Simulation summary

LDA predicts that Au3Nb (P4/mmm) has an electronic DOS in a window of about ±0.2 eV centered on the Fermi energy of 0.538 states/eV per atom and a mean Fermi speed of 6.368 10⁵ m/s.